{"compound": "Au4Pd3Ca2", "space_group": "Fmmm", "method": "r²SCAN", "real part of the dielectric function at 633 nm": -7.9, "imaginary permittivity ε″ at 633 nm": 19}
{"compound": "Zn4Ag2Pd2Ba3", "space_group": "P-3m1", "method": "r²SCAN", "real part of the dielectric function at 633 nm": -6.6, "imaginary permittivity ε″ at 633 nm": 14}
{"compound": "MoSi2-type Ni2Ta", "method": "r²SCAN", "real part of the dielectric function at 633 nm": 22, "imaginary permittivity ε″ at 633 nm": 21}
{"compound": "ErCo2Si2", "space_group": "I4/mmm", "method": "r²SCAN", "real part of the dielectric function at 633 nm": -3.2, "imaginary permittivity ε″ at 633 nm": 15}
{"compound": "Ga2CuSc", "space_group": "Pnma", "method": "r²SCAN", "real part of the dielectric function at 633 nm": 7.4, "imaginary permittivity ε″ at 633 nm": 33}
{"compound": "PdCoV2", "space_group": "P4/mmm", "method": "r²SCAN", "real part of the dielectric function at 633 nm": -0.16, "imaginary permittivity ε″ at 633 nm": 31}
{"compound": "RuMnSi2", "space_group": "Pmma", "method": "r²SCAN", "real part of the dielectric function at 633 nm": 6.5, "imaginary permittivity ε″ at 633 nm": 14}
{"compound": "Sn4AlPt15", "space_group": "P4/mmm", "method": "r²SCAN", "real part of the dielectric function at 633 nm": 15, "imaginary permittivity ε″ at 633 nm": 44}
{"compound": "Pt2IrCr", "space_group": "P4/mmm", "method": "r²SCAN", "real part of the dielectric function at 633 nm": -5.8, "imaginary permittivity ε″ at 633 nm": 28}
{"compound": "Ga4Pd4La3", "space_group": "Immm", "method": "r²SCAN", "real part of the dielectric function at 633 nm": -2.5, "imaginary permittivity ε″ at 633 nm": 17}
{"compound": "In2Sr3Si2", "space_group": "Immm", "method": "r²SCAN", "real part of the dielectric function at 633 nm": 9.7, "imaginary permittivity ε″ at 633 nm": 13}
{"compound": "PtHfCa", "space_group": "P4/nmm", "method": "r²SCAN", "real part of the dielectric function at 633 nm": 4.1, "imaginary permittivity ε″ at 633 nm": 19}
{"compound": "Al3ZnAu4Y2", "space_group": "P-4m2", "method": "r²SCAN", "real part of the dielectric function at 633 nm": -10, "imaginary permittivity ε″ at 633 nm": 9.7}
{"compound": "PtBa2SbN", "space_group": "P4/mmm", "method": "r2SCAN+rVV10", "real part of the dielectric function at 633 nm": 3.7, "imaginary permittivity ε″ at 633 nm": 4.7}
{"compound": "La2Au3GaAl4", "space_group": "P-4m2", "method": "r²SCAN", "real part of the dielectric function at 633 nm": -0.67, "imaginary permittivity ε″ at 633 nm": 16}
{"compound": "GaSc4S2", "space_group": "Cmcm", "method": "r²SCAN", "real part of the dielectric function at 633 nm": 1.4, "imaginary permittivity ε″ at 633 nm": 17}